Computed values

[PBEsol] FeCo3Ge (Cmcm): bulk modulus = 220 GPa
[PBEsol] GaScBi2 intermetallic (Ama2), lattice fixed to that of GaAlBi2 (remark: doubtful): hole mass (harmonic mean over directions) = 0.240 m_e
[rVV10] joséite-B (Bi4Te2S), lattice fixed to that of Sb4Te2S: elastic constant C44 = 35.49 GPa, Poisson's ratio (Hill average) = 0.313
[PBEsol] Co4CuIn3 intermetallic (P4/mmm): bulk modulus = 150 GPa